Calculated properties

At the DFT-PBEsol level, Zn$_3$Ir$_3$Co$_2$ (Pmmm) (superlattice with a 1 + 1 repeat) shows an average distance d$_{avg}$ from Zn to the 12 nearest atoms of 2.628 Å.